Formula & Space group & Theory & Result \\
\hline
Al$_2$CuRh & #67 & r²SCAN+rVV10 & V/N 13.1 Å^3/atom \\
Fr$_3$C$_8$ & #166 & r²SCAN+rVV10 & net magnetic moment μ 0.00 μB per atom \\